Compound; Symmetry; Method; Result
ordered Ta₀.₅Nb₁.₅Ga; Cmmm, orthorhombic; DFT (r2SCAN); ΔH_f -0.3 eV per atom
FrPtP; P21/c; r2SCAN+rVV10; "ħω_p 1.14 eV; rms band velocity at the Fermi level 2.95 ×10⁵ m/s; ρλ 125 ×10⁻¹⁶ Ω m²; lowest plasma frequency ω_p 0.45 eV; ω_p,max 1.55 eV; resistivity–mean free path product along the best axis 74.3 ×10⁻¹⁶ Ω m²"
Ag3 Au2 Pt2; C2/m, monoclinic; DFT (r2SCAN); "abs. cross section per particle volume (small sphere in water, 400–700 nm) 19 μm²/μm³; abs. cross section per particle volume (small sphere in water, 700–1350 nm) 5.1 μm²/μm³"
Tl2RuBr2F4; P-1; hybrid DFT (HSE06); theoretical E_g 1.7 eV
Rb2Sc2USe6; C2/m; r2SCAN+rVV10; "avg. Bader vol. (Rb) 28.9 Å3; avg. Bader vol. (Sc) 10.9 Å3; avg. Bader vol. (U) 20.6 Å3; avg. Bader vol. (Se) 37.0 Å3"
Ag7 F31 Zr6; R3̄, rhombohedral; hybrid DFT (HSE06); "theoretical min. direct gap 4.89 eV; theoretical band gap with SOC 4.77 eV"
Ga2 Mg1 Pd2 Zr1; P3̄m1, trigonal; DFT (r2SCAN); "ε_2^inter(0.5 eV) 54; ε_2^inter(0.75 eV) 22; ε_2^inter(1 eV) 15; ε_2^inter(1.25 eV) 10; ε_2^inter(1.5 eV) 12; ε_2^inter(2 eV) 13"
ordered Rb₀.₂₅K₀.₇₅Br; Cmmm, orthorhombic; DFT (r2SCAN); bandgap (r2SCAN, SOC not included) 5.09 eV
Pt8SiB2; C2/m; DFT (r2SCAN); "ħω_p 5.04 eV; rms band velocity at the Fermi level 6.38 ×10⁵ m/s; ρλ 13.1 ×10⁻¹⁶ Ω m²; lowest plasma frequency ω_p 4.26 eV; ω_p,max 5.51 eV; resistivity–mean free path product along the best axis 11.0 ×10⁻¹⁶ Ω m²"
Au1 Ce1 Rb1 S3; Cmcm, orthorhombic; r2SCAN+rVV10; "centroid of the occupied Au 5d PDOS (E_VBM = 0) -3.52 eV; n(S 3p) per atom summed over filled states 4.6; centroid of the occupied S 3p PDOS (E_VBM = 0) -2.22 eV"
TaPd5Al; P4/mmm; DFT (r2SCAN); mean atomic volume 16 Å3/atom
Ga5 Pt1 V6; Immm, orthorhombic; DFT (r2SCAN); density of states at the Fermi energy 0.35 per eV per atom
Br6 Cs2 Th1; Fm3̄m, cubic; r2SCAN+rVV10; "n(Cs 5p) per atom summed over filled states 6.0; centroid of the occupied Cs 5p PDOS (E_VBM = 0) -6.56 eV; n(Th 6d) per atom summed over filled states 2.2; n(Th 5f) per atom summed over filled states 0.7; centroid of the occupied Th 5f PDOS (E_VBM = 0) -0.66 eV; n(Br 4p) per atom summed over filled states 5.4"
Cs1 H5 O8 P2; P2₁/c, monoclinic; r2SCAN shifted to the HSE06 gap; "n_∞ 1.51; electronic part of the relative permittivity (ε_el) 2.28; refractive index n (λ = 589 nm) 1.52; static electronic birefringence 0.029; birefringence Δn at 589 nm 0.030; Abbe no. 86"
Ba4 Si3 Zn1; Pmm2, orthorhombic; DFT (r2SCAN); "avg. Bader vol. (Ba) 32.3 Å3; avg. Bader vol. (Zn) 31.4 Å3; avg. Bader vol. (Si) 34.4 Å3"
Ag1 Al4 Ba3; Pmmn, orthorhombic; DFT (r2SCAN); "stiffness matrix element C44 0.3 GPa; stiffness matrix element C55 24.2 GPa; stiffness matrix element C66 16.2 GPa"
O6 Pu1 Ti2; C2/m, monoclinic; r2SCAN+U; "minimum titanium–oxygen bond distance d_min 1.86 Å; minimum plutonium–oxygen bond distance d_min 2.26 Å"
Al1 Ge1 Tm1; Cmcm, orthorhombic; DFT (r2SCAN); "stiffness matrix element C11 180 GPa; stiffness matrix element C12 64.0 GPa; stiffness matrix element C13 35.3 GPa; stiffness matrix element C22 156 GPa; stiffness matrix element C23 42.9 GPa; stiffness matrix element C33 214 GPa"
Cl2 F2 K2 Ni1; C2/m, monoclinic; r2SCAN+U; magnetization M 0.3 μ_B/atom
La3AuC; C2/m; DFT (r2SCAN); (ρλ)_max (worst transport axis) 107 ×10⁻¹⁶ Ω m²
Cl6 Eu1 Fr2 Rb1; R3̄m, rhombohedral; r2SCAN+rVV10; "electron effective mass m_n* (density of states) 5.4 m_e; conduction band effective density of states N_c at 300 K 3.2e+20 per cm³; ΔE to next CB (same spin) 4.49 eV; energy separation to the opposite-spin conduction band minimum 3.97 eV; hole effective mass 5.1 m_e; hole DOS mass m_dh 4.6 m_e"
ZrNiZnIn; F-43m; DFT (r2SCAN); "ε_2^inter(3 eV) 20; ε_2^inter(5 eV) 9.6"
Ag2 Cl6 Hg1 K2; C2/m, monoclinic; r2SCAN+rVV10 shifted to the HSE06 gap; "absorption threshold for vertical transitions at α = 1 μm⁻¹ 3.63 eV; theoretical blueshift of the absorption onset from the bandgap 0.38 eV; absorption threshold for vertical transitions at α = 10 μm⁻¹ 3.88 eV; direct contribution to the absorption coefficient at 589 nm 0.00 per μm; ideal PCE at 0.5 μm absorber thickness (direct transitions only) 0.8 %"
Ni1 Ru1 Y2; Amm2, orthorhombic; DFT (r2SCAN); mean atomic volume 21 Å3/atom
La2 Rb3 Se6 Y1; C2/m, monoclinic; r2SCAN+rVV10; ΔH_f -2.1 eV per atom
Cu1 Ga1 Se3 Zn1; Cm, monoclinic; GW (G₀W₀@r2SCAN); "QP weight at the VBM 0.70; Z(CBM) 0.76"
Mg2 Ni1 Zn3; R3̄m, rhombohedral; DFT (r2SCAN); "average net Bader charge per Mg atom 1.56 e; average net Bader charge per Ni atom -1.10 e; average net Bader charge per Zn atom -0.67 e"
Co2HTeO6; P1; r2SCAN+U; "electron effective mass m_n* (density of states) 12 m_e; conduction band effective density of states N_c at 300 K 1.1e+21 per cm³; ΔE to next CB (same spin) 0.01 eV; hole effective mass 21 m_e; hole DOS mass m_dh 23 m_e; 300 K effective density of valence-band states N_V 2.7e+21 per cm³"
Cu2 Y6 Zn1; Immm, orthorhombic; DFT (r2SCAN); "avg. Bader vol. (Y) 22.7 Å3; avg. Bader vol. (Cu) 28.4 Å3; avg. Bader vol. (Zn) 38.5 Å3"
C₉H₁₇NO₂; P1̄, triclinic; r2SCAN+rVV10; "average net Bader charge per C atom 0.24 e; average net Bader charge per H atom 0.10 e; average net Bader charge per O atom -1.24 e; average net Bader charge per N atom -1.37 e"
ordered Ba₀.₁₂₅Sr₀.₅Ca₀.₃₇₅; P4/mmm, tetragonal; DFT (r2SCAN); "avg. Bader vol. (Ba) 49.7 Å3; avg. Bader vol. (Sr) 37.6 Å3; avg. Bader vol. (Ca) 71.4 Å3"
La2 P1 S1; Pmmn, orthorhombic; r2SCAN+rVV10; "n(La 5d) per atom summed over filled states 2.0; n(La 4f) per atom summed over filled states 0.2; normalized first moment of the occupied La 4f projected density of states about E_F -2.48 eV; n(P 3p) per atom summed over filled states 3.8; normalized first moment of the occupied P 3p projected density of states about E_F -2.59 eV; n(S 3p) per atom summed over filled states 4.6"